Calculated properties

Crystal & Functional & Remark & Rate per path of descending the step by a hop (25 °C) [s⁻¹] & Rate per path of descending the step by a hop (100 °C) [s⁻¹] & Rate per path of descending the step by a hop (250 °C) [s⁻¹] & Rate per path of descending the step by a hop (400 °C) [s⁻¹] \\
\hline
single Mo adatom at a densely packed step edge of Cu(100) & transition-state theory on RPBE with r²SCAN+rVV10's prefactor & the same calculation in r2SCAN+rVV10 missed its lab check on barriers; the adatom is metastable, as it's lower once it enters or rearranges the surface & 0.17 & 80 & 89000 & 4.3e+06 \\